Calculated properties

Task: estimate the PET-MAD-S 1.6+D3(BJ) (machine-learned potential) result for 1T-HfS2 (space group P-3m1).
Answer: average lattice thermal conductivity at room temperature 11.63 W m-1 K-1, lattice thermal conductivity κ_⊥ (normal to c) at room temperature 16.44 W m-1 K-1, κ_ph ∥ c at room temperature 1.998 W m-1 K-1 and mean κ_lat of the monoisotopic crystal at room temperature 11.73 W m-1 K-1

Task: estimate the PET-OMat-S (machine-learned potential) result for C3Ge2Si (space group P3m1).
Answer: average lattice thermal conductivity at room temperature 155.7 W m-1 K-1, lattice thermal conductivity κ_⊥ (normal to c) at room temperature 176.8 W m-1 K-1, κ_ph ∥ c at room temperature 113.4 W m-1 K-1 and mean κ_lat of the monoisotopic crystal at room temperature 271.7 W m-1 K-1

Task: estimate the PET-OMAD-S (machine-learned potential) result for In2TeS (space group Pmn21) (+2.4% uniaxial strain along [001]).
Answer: average lattice thermal conductivity at room temperature 1.450 W m-1 K-1 and mean κ_lat of the monoisotopic crystal at room temperature 1.455 W m-1 K-1

Q: What does PET-OMAD-S (machine-learned potential) give for delafossite GaCuO2?
A: The average lattice thermal conductivity at room temperature is 17.57 W m-1 K-1, the lattice thermal conductivity κ_⊥ (normal to c) at room temperature is 13.14 W m-1 K-1, the κ_ph ∥ c at room temperature is 26.42 W m-1 K-1 and the mean κ_lat of the monoisotopic crystal at room temperature is 17.82 W m-1 K-1.

Q: What does PBEsol give for La2MgSiO6 (space group R-3) (remark: doubtful: two programs disagree under PBEsol)?
A: The average lattice thermal conductivity at room temperature is 4.036 W m-1 K-1, the lattice thermal conductivity κ_⊥ (normal to c) at room temperature is 3.700 W m-1 K-1, the κ_ph ∥ c at room temperature is 4.707 W m-1 K-1 and the mean κ_lat of the monoisotopic crystal at room temperature is 4.063 W m-1 K-1.

Task: estimate the PET-OMat-S+D3(BJ) (machine-learned potential) result for Se (space group P3121).
Answer: average lattice thermal conductivity at room temperature 2.772 W m-1 K-1, lattice thermal conductivity κ_⊥ (normal to c) at room temperature 1.693 W m-1 K-1, κ_ph ∥ c at room temperature 4.929 W m-1 K-1 and mean κ_lat of the monoisotopic crystal at room temperature 2.824 W m-1 K-1
In the lab, it shows a thermal conductivity of 0.02 W/(cm K), or 2 W/(m K) (hexagonal, 300 K), a thermal conductivity of 1.31 W/(m K) (gray, in the basal plane, 300 K) and a thermal conductivity of 4.52 W/(m K) (gray, along c, 300 K).

Q: What does PET-OMAD-S (machine-learned potential) give for ordered Mg0.5Zn0.5O (space group Cmmm) (-1.5% (001) biaxial strain)?
A: The average lattice thermal conductivity at room temperature is 22.76 W m-1 K-1 and the mean κ_lat of the monoisotopic crystal at room temperature is 24.08 W m-1 K-1.

Task: estimate the r²SCAN result for SnInCuSe4 (space group I-4) (remark: doubtful: two programs disagree under PBEsol).
Answer: average lattice thermal conductivity at room temperature 4.186 W m-1 K-1, lattice thermal conductivity κ_⊥ (normal to c) at room temperature 3.554 W m-1 K-1 and mean κ_lat of the monoisotopic crystal at room temperature 4.253 W m-1 K-1